{"formula": "4H-copper", "sg": "P63/mmc", "xc": "PET-MAD-S 1.6 (machine-learned potential)", "remark": "without LO-TO splitting", "top zone-centre optical mode [cm^-1]": 253}
{"formula": "NbVW", "sg": "P3m1", "xc": "PBEsol", "remark": "without LO-TO splitting", "top zone-centre optical mode [cm^-1]": 237}
{"formula": "As2Ga2In5Sb5", "sg": "R3m", "xc": "MACE-MPA-0 (machine-learned potential)", "C44 [GPa]": 17.14, "isotropic Poisson ratio (VRH)": 0.307, "empirical-model Hv [GPa]": 2.985, "polycrystalline longitudinal sound velocity [km/s]": 3.634, "polycrystalline shear wave velocity [km/s]": 1.917, "θD from elastic constants [K]": 200.0}
{"formula": "CsLi2SbBr6", "sg": "R-3", "xc": "optB88-vdW", "VRH shear modulus G [GPa]": 7.40, "modulus of elasticity (Hill average) [GPa]": 19.36, "C11 [GPa]": 31.78, "C12 [GPa]": 11.86, "C13 [GPa]": 9.66}
{"formula": "ε-dititanium nitride", "sg": "P42/mnm", "case": "uniaxial [110] strain of +1.5%", "xc": "r2SCAN", "remark": "without LO-TO splitting", "top zone-centre optical mode [cm^-1]": 642}
{"formula": "AlB3N3As", "sg": "R3m", "xc": "PET-OMAD-S (machine-learned potential)", "E_f [eV atom⁻¹]": -0.55}
{"formula": "AuGa3La", "sg": "I4mm", "xc": "r2SCAN", "electrical resistivity at 300 K [μΩ-cm]": 22.0}
{"formula": "V4PtZn", "sg": "P4/mmm", "xc": "r2SCAN", "electronic DOS in a window of about ±0.2 eV centered on the Fermi energy [states/eV per atom]": 0.921}